## CaMg$_{2}$Sb$_{2}$ (P$\bar{3}$m1)
DFT (PBEsol) results
computed band gap: 0.68 eV

## Mg$_{4}$LaAg (P4/mmm)
AM05 results
remark: doubtful
density of states within about 0.2 eV of the Fermi level: 0.566 states/eV per atom

## Ge$_{7}$C (Amm2), -1.6% biaxial strain in the (001) plane
PET-MAD-S 1.6 (machine-learned potential) results
energy relative to the unstrained cell: 4.392 meV/atom
mean in-plane stress, positive in tension: -2.275 GPa

## Al$_{2}$Ga$_{2}$P$_{3}$As (P3m1)
MACE-MPA-0 (machine-learned potential) results
lowest optical phonon at the zone centre (negative if imaginary): 65.73 cm⁻¹

## Ca$_{2}$GeO$_{4}$ (Ama2)
r2SCAN meta-GGA results
remark: without LO-TO splitting
highest zone-center phonon frequency: 755 cm⁻¹

## Zn$_{6}$Se$_{5}$S (P31m)
r2SCAN meta-GGA results
hole mass (harmonic mean over directions): 0.361 m_e
highest zone-centre vibration of the computed cell: 298.8 cm⁻¹
energy of mixing from ZnS and ZnSe in the P63mc structure: 3.306 meV/atom

## YZnGa$_{5}$ (P4/mmm)
r2SCAN+SOC results
density of states within about 0.2 eV of the Fermi level: 0.289 states/eV per atom

## CaBeSi$_{2}$N$_{4}$ (I$\bar{4}$)
DFT (PBEsol) results
bulk modulus: 159 GPa

## roquesite (CuInS$_{2}$), +1.5% biaxial strain in the (001) plane
SOGGA results
energy relative to the unstrained cell: 1.888 meV/atom
mean in-plane stress, positive in tension: 1.015 GPa

## Nb2OsNiSn2 (I-42d)
HSE06 hybrid DFT results
computed band gap: 0.60 eV

## ZrRuNiZn (Pmmm)
vdW-DF results
remark: doubtful: it includes the strain energy of another functional's geometry
formation energy: -0.45 eV per atom

## ZnIrBa2O6 (Fm-3m), 12 GPa
MACE-MPA-0 (machine-learned potential) results
remark: not the ground state; without LO-TO splitting
highest zone-center phonon frequency: 730 cm⁻¹